DFT results

Task: estimate the ωB97X-D3(BJ) result for the gas-phase protolysis WOF4 + HN(CH3)2 → WO(N(CH3)2)F3 + HF.
Answer: W–N internuclear separation for the new bond in the first-listed product 1.90 angstrom, Mayer bond order of the new W-N bond in the first product 1.28, Hirshfeld stockholder charge on the first product's tungsten atom 0.88 e, H-F distance (new bond, second product) 0.93 angstrom and BO_Mayer(H–F) of the new bond in product 2 0.97